Compound, Case, Method, Remark, Result
2×1-reconstructed Si(100) with both atoms of each dimer terminated by one H apiece, "reaction Si-H* + SiCl4 → Si-Cl* + SiHCl3, supercell area of 1.18 nm²", HSE06-D3(BJ)//r2SCAN+rVV10, not checked against measurements, "ΔE, separated reactants → adsorbed products -0.54 eV; reaction energy from the separated reactants to the separated products -0.13 eV; E_des of the gaseous product 0.41 eV"
amorphous SiO₂ with 4.1 OH per 100 Å² of surface, "reaction [C4H9O3P]H* + Ru(EtCp)(dmpd) → [C4H9O3P]Ru(EtCp)* + Hdmpd (Ru(EtCp)(dmpd) = (2,4-dimethylpentadienyl)(ethylcyclopentadienyl)ruthenium) at a full inhibitor layer of butylphosphonic acid (bound by BuPO3H2 + OH* → PC4H10O3* + H2O; 3.4 per nm²), supercell area of 1.45 nm²", rev-vdW-DF2//r2SCAN+rVV10, not checked against measurements; one patch of a glass that a learned potential made; the separated products may be too high; the slab has a lower form, reaction energy from the separated reactants to the separated products 1.25 eV
dissociation of cyclo[CH₂CH₂CH₂CH₂CH₂]* into cyclo[CH₂CH₂CH₂CH₂CH]* and H* on Si-terminated C54-TiSi₂(111), -, optB88-vdW//rev-vdW-DF2, not checked against measurements, "reaction energy relative to isolated adsorbed species, without coadsorbate interactions 0.16 eV"
bond scission in SiBrCl* yielding SiCl* + Br* on hexagonal MoSi₂(101̄1) terminated by Si atoms, -, rev-vdW-DF2, not checked against measurements; the surface itself rearranges, "reaction energy relative to isolated adsorbed species, without coadsorbate interactions -0.54 eV"
reaction AlH(Me-amd)* → Al(Me-amd)* + H* on Ru(0001), "Me-amd: N,N'-dimethylacetamidinate", rev-vdW-DF2, this method puts whole depositions too far uphill, "reaction energy relative to isolated adsorbed species, without coadsorbate interactions -0.15 eV"
SiHI* → SiH* + I* on the Ni/Si-terminated NiSi(010) surface (lattice parameters b < a < c), -, r2SCAN+rVV10//rev-vdW-DF2, not checked against measurements, "reaction energy relative to isolated adsorbed species, without coadsorbate interactions -0.33 eV"
the reaction cyclo[CH(SiCl)CHCHCHCH]* → (Cp)* + SiCl* on Co/Si-terminated CoSi(100), -, optB88-vdW//rev-vdW-DF2, not checked against measurements, "reaction energy relative to isolated adsorbed species, without coadsorbate interactions 0.22 eV"
bare TiN(100) surface, "reaction [C2H6N]* + Ru(C6H6)(chd) → [C2H6N]Ru(C6H6)* + chd (Ru(C6H6)(chd) = (benzene)(1,3-cyclohexadiene)ruthenium) at a full inhibitor layer of bis(dimethylamino)dimethylsilane (bound by SiMe2(NMe2)2 → SiC4H12N* + C2H6N*; 1.1 per nm²), supercell area of 1.78 nm²", optB88-vdW//r2SCAN+rVV10, not checked against measurements; a spectator ligand has slipped on or left its metal, reaction energy from the separated reactants to the separated products 0.10 eV
the reaction Hf(N(CH3)2)(NH)* → Hf(N(CH3)2)* + NH* on Hf/N-terminated HfN(100), -, RPBE//rev-vdW-DF2, this method puts whole depositions too far uphill; the program warned about an electronic state, "reaction energy relative to isolated adsorbed species, without coadsorbate interactions 2.10 eV"
otherwise clean Ge(001)-(2×1) surface, "reaction GeH2* → Ge* + H2(g) (elimination from an adsorbed fragment; the group's H leaves with one of its own H atoms) bridging the two atoms of one dimer (Ge and Ge), surface supercell of 2.56 nm²", r2SCAN+rVV10, not checked against measurements; the surface rearranged as it relaxed, "reaction energy to the separated products 0.66 eV; reaction energy, final state = products on the surface before desorption 0.61 eV; desorption energy of the gas-phase product 0.05 eV"
elementary step NH₃* + F* → NH₂* + HF* on W(110), -, r2SCAN+rVV10//rev-vdW-DF2, not checked against measurements, "reaction energy relative to isolated adsorbed species, without coadsorbate interactions 0.81 eV"
adsorbed AlH₃I + adsorbed Cu → adsorbed AlH₂I + adsorbed CuH on Al-terminated θ-CuAl₂(001), -, rev-vdW-DF2, this method puts whole depositions too far uphill; the surface itself rearranges, "reaction energy relative to isolated adsorbed species, without coadsorbate interactions 0.08 eV"
bare (111) face of copper, "reaction Ru(dmbd)(CO)3 → Ru(CO)3* + dmbd* (Ru(dmbd)(CO)3 = tricarbonyl(2,3-dimethylbutadiene)ruthenium) at a full inhibitor layer of ethanol (bound by EtOH → C2H5O* + ½ H2; 4.7 per nm²), less one molecule per cell,, supercell area of 1.48 nm²", rev-vdW-DF2//r2SCAN+rVV10, "not checked against measurements; the inhibitors move aside, over an unknown barrier", "ΔE, separated reactants → adsorbed products -0.57 eV"
amorphous HfO₂ with 6.7 OH per 100 Å² of surface, "reaction O-H* + Ru(EtCp)2 → O-Ru(EtCp)* + EtCpH (Ru(EtCp)2 = bis(ethylcyclopentadienyl)ruthenium) at a full inhibitor layer of (dimethylamino)trimethylsilane (bound by SiMe3(NMe2) + H* → SiC3H9* + C2H7N; 2.5 per nm²), supercell area of 1.19 nm²", HSE06-D3(BJ)//r2SCAN+rVV10, not checked against measurements; one patch of a glass that a learned potential made, reaction energy from the separated reactants to the separated products 1.55 eV
the reaction MoO2(CH3)I* + H* → MoO2I* + CH4* on Mo(321), -, optB88-vdW//rev-vdW-DF2, this method puts whole depositions too far uphill, "reaction energy relative to isolated adsorbed species, without coadsorbate interactions 0.61 eV"
reaction Ir(EtCp)(chd)* → Ir(EtCp)* + chd* on Ir(211), "chd: 1,3-cyclohexadiene", r2SCAN+rVV10//rev-vdW-DF2, this method puts whole depositions too far uphill, "reaction energy relative to isolated adsorbed species, without coadsorbate interactions -1.68 eV"
"splitting of surface-bound SiI₂N(CH₃)₂ into surface-bound N(CH₃)₂ and SiI₂ on the Si-terminated (210) face of TiSi (b shortest, a longest)", -, r2SCAN+rVV10//rev-vdW-DF2, not checked against measurements; a bond is so stretched that an adsorbate may be little more than its pieces, "reaction energy relative to isolated adsorbed species, without coadsorbate interactions 0.25 eV"
"CH₃N* dissociation to CH₃* + N* on Si-terminated RhSi(011), a MnP-type structure indexed with b < a < c", -, RPBE//rev-vdW-DF2, not checked against measurements, "reaction energy relative to isolated adsorbed species, without coadsorbate interactions -0.11 eV"
SiH₃OH(ads) → SiH₂OH(ads) + H(ads) on Si-terminated Mo₅Si₃(110), -, RPBE//rev-vdW-DF2, not checked against measurements, "reaction energy relative to isolated adsorbed species, without coadsorbate interactions -0.67 eV"
the reaction acac* → CH3C(CH)O* + CH3CO* on Al/Co-terminated CoAl(110), acac: acetylacetonate, optB88-vdW//rev-vdW-DF2, not checked against measurements, "reaction energy relative to isolated adsorbed species, without coadsorbate interactions -0.10 eV"
dissociation of adsorbed Rh(CH₂CHCH₂) into Rh* and CH₂CHCH₂* on Rh(111), -, RPBE//rev-vdW-DF2, this method puts whole depositions too far uphill, "reaction energy relative to isolated adsorbed species, without coadsorbate interactions 0.56 eV"
"amorphous Si3N4 with 4.3 NH2 and 4.3 NH per nm², carrying the product of N-H* + Ru(C6H6)(chd) → N-Ru(C6H6)(chd·H)*", "reaction Ru(C6H6)(chd·H)* + H2 → RuH(C6H6)(chd·H)* + H* (with that H on an atom that held the fragment), supercell area of 1.16 nm²", ωB97M-V//r2SCAN+rVV10, not checked against measurements; its edge-sharing tetrahedra may be unusually reactive; one patch of a glass that a learned potential made; the precursor's own reaction is doubtful; the slab has a lower form, "ΔE, separated reactants → adsorbed products -0.46 eV"
reaction Ta(N(CH3)2)3(NH)* + H* → Ta(N(CH3)2)2(NH)* + HN(CH3)2* on N-terminated ε-TaN(10-11), -, optB88-vdW//rev-vdW-DF2, this method puts whole depositions too far uphill, "reaction energy relative to isolated adsorbed species, without coadsorbate interactions 0.00 eV"
"Cu2O(100) with 5.6 bridging OH per nm² (a model of copper's native oxide), carrying the product of O-H* + RuO4 → O-RuO3(OH)*", "reaction RuO3(OH)* + H2 → RuHO3* + H2O, supercell area of 1.43 nm²", r2SCAN+rVV10, not checked against measurements; the precursor's own reaction is doubtful, reaction energy from the separated reactants to the separated products -0.11 eV
"CH₃OH* -> CH₂OH* + H* on δ-Ni₂Si(100) with Ni termination, in the b < a < c setting", -, optB88-vdW//rev-vdW-DF2, not checked against measurements, "reaction energy relative to isolated adsorbed species, without coadsorbate interactions 0.54 eV"
amorphous AlOF model, "ligand transfer F* + AlCl(CH3)2 → CH3* + AlFCl(CH3), which hands CH3 to a top Al atom (originally bonded to 4 F and 2 O), cell area 1.39 nm²", ωB97M-V//r2SCAN+rVV10, not checked against measurements; one site of one small amorphous model; the starting site has a lower form, reaction energy from the separated reactants to the separated products 0.30 eV; energy of the adsorbed product state with respect to the separated reactants -1.91 eV; desorption energy of the volatile product 2.22 eV
PSG with a cation fraction P/(P + Si) of 1/9 (model Si₃₂P₄O₇₄), "reaction P=O + HF → P(F)-OH of one molecule with one P=O bond, selected typical bond: 1.45 Å, bonds from target P to O: 1.45, 1.57, 1.57 and 1.58 Å, coordination of the double-bond O: 1 P", r2SCAN on r2SCAN+rVV10 geometries, the same calculation in r2SCAN+rVV10 missed its lab check on reaction energies; the glass is a bond-switching model, reaction energy relative to the gas-phase molecule and the pristine glass (negative = exothermic) 0.14 eV
the reaction Si3H8* + Cl* → SiH3SiH2SiH2* + HCl* on Si-terminated NbSi2(10-12), -, optB88-vdW//rev-vdW-DF2, not checked against measurements, "reaction energy relative to isolated adsorbed species, without coadsorbate interactions 0.71 eV"
Si(001)-(2×1):H with non-rebonded SB steps, "reaction H* + H* → H2(g) (recombinative desorption) at two neighbouring atoms of a step's edge (Si-H and Ge-H), surface supercell of 4.73 nm²", r2SCAN+rVV10, "not checked against measurements; a state with two lone dangling bonds may have a lower, spin-polarized form; its electronic state is in doubt", reaction energy to the separated products 2.01 eV
the reaction SiHCH2CHCH2* → SiCH2CHCH2* + H* on Si-terminated CoSi2(111), -, r2SCAN+rVV10//rev-vdW-DF2, not checked against measurements, "reaction energy relative to isolated adsorbed species, without coadsorbate interactions -0.23 eV"
amorphous InGaZnO₄ slab with an areal density of 6.9 OH per nm², "etch step *Zn + *OH + HCl(g) → *Zn-Cl + H2O(g) (HCl turning OH into H2O, with its Cl going to Zn), cell area 1.16 nm²", RPBE//r2SCAN+rVV10, "not checked against measurements; one patch of a glass that a learned potential made; the surface is metastable, as it has a lower form", "reaction energy ΔE = E(separated products) − E(separated reactants), best site found -0.71 eV"
formation of MoO₂Cl* and NH₂* from MoO₂(NH₂)Cl* on the Mo/N-terminated (001) facet of β-phase Mo₂N, -, optB88-vdW//rev-vdW-DF2, this method puts whole depositions too far uphill, "reaction energy relative to isolated adsorbed species, without coadsorbate interactions 0.78 eV"